First-principles data

ScBiSe3 in P21/m, (010) surface, 5.9 Å film
functional: HSE
theoretical band gap: 1.4 eV

tetragonal ordered PbS0.25Se0.5Te0.25 in P4/mmm, (1 1 0) surface, 9.2 Å film
functional: GGA-PBEsol
ionization energy: 4.3 eV

tetragonal YScZn6 in P4/mmm, Ga_Zn (next to 8 Zn), 1 in 24
functional: GGA-PBEsol
substitution energy: 0.1 eV

WPt2Ni, (100) surface slab, about 10 Å thick ({110} on the underlying tetragonal axes), with Mn for the outermost Ni
functional: HSE
density of states within about 0.2 eV of the Fermi level: 0.451 states/eV per atom
spin polarisation near the Fermi level: -8.42 %
largest spin moment on one atom: 4.492 μB